With PBEsol, we obtain for Sn substituting for Ir in Mo3Ir (Pm-3n) (1 in 8) a substitution energy E_sub of 0.6 eV.